Simulation summary

| compound | symmetry | system | functional | remark | pair binding energy (negative = bound) [eV] |
|---|---|---|---|---|---|
| Ga2Al10SiAs5Sb6 | Cm | far pair | LDA | doubtful: it includes the strain energy of another functional's geometry | 0.142 |
| Mg5SbZn3S9 | P1 | close pair | SevenNet-0+D3(BJ) (machine-learned potential) | - | 0.035 |
| Ti13Mo13Si2C24 | R3 | close pair | r2SCAN+SOC | doubtful: it includes the strain energy of another functional's geometry | -3.336 |
| MgCd5Zn6S9Se3 | Cm | far pair | HSE06 | doubtful: the reference from which the result counts may be unsound | 0.182 |
| Na9Li6Mg | Pm-3m | far pair | LDA | doubtful: the cells may differ in a second way, such as a distortion that only some of them made, so their differences needn't come from the stated change | -0.047 |
| CdIn5Al6N12 | Amm2 | close pair | r²SCAN | - | -0.011 |
| Ge3Bi10Se2Te21 | P3 | far pair | LDA | doubtful: it includes the strain energy of another functional's geometry | -0.314 |
| ZnRu7Si8 | I4/mmm | close pair | r2SCAN+D3(BJ) | doubtful | -0.204 |
| Pd8PtTe6 | Cm | close pair | HSE06 | doubtful: it includes the strain energy of another functional's geometry | 0.118 |
| Ag4Bi2Sb2TeSe7 | P1 | middle pair | PET-OMAD-S+D3(BJ) (machine-learned potential) | - | 0.027 |
| CsK11Ga12H12 | C2/m | middle pair | r2SCAN+D4 | doubtful: it includes the strain energy of another functional's geometry | -0.019 |
| HfIn7Bi8 | Imm2 | middle pair | vdW-DF-cx | doubtful: it includes the strain energy of another functional's geometry | -0.083 |
| Mg4Sc4Sn4PN11 | P1 | close pair | PET-OMAD-S (machine-learned potential) | - | 0.098 |
| CdIn5Al2Sb8 | I-4 | far pair | PET-MAD-S 1.6 (machine-learned potential) | - | 0.116 |
| La8SiSb5Bi2 | Ibam | close pair | MACE-MPA-0 (machine-learned potential) | - | -0.035 |
| Cs4LiNi5S8 | Cm | far pair | r2SCAN+rVV10 | doubtful: it includes the strain energy of another functional's geometry | -0.045 |